Formula	Case	Method	Remark	Stable charge state at the a-In<sub>3</sub>GaZn<sub>2</sub>O<sub>8</sub> VBM [e]	q at E<sub>F</sub> = E<sub>CBM</sub> of amorphous In<sub>3</sub>GaZn<sub>2</sub>O<sub>8</sub> [e]
aluminum substituting for indium near the interface of amorphous Al<sub>2</sub>O<sub>3</sub> on amorphous In<sub>3</sub>GaZn<sub>2</sub>O<sub>8</sub>	z = 2.3 Å into a-In<sub>3</sub>GaZn<sub>2</sub>O<sub>8</sub> (z = 0 at interface 1), bonding neighbors: 5 O	HISS	one site in one model; shallow levels aren't counted	2	0.00
extra In atom at an interstitial site near the amorphous HfO<sub>2</sub>/amorphous In<sub>3</sub>GaZn<sub>2</sub>O<sub>8</sub> interface	2.3 Å into the amorphous In3GaZn2O8 from interface 1, bonded to 5 O at charge +3, bonded to 1 In + 4 O at charge +1	TASK	one site in one model; shallow levels aren't counted; includes a wider rearrangement of the stack	3	1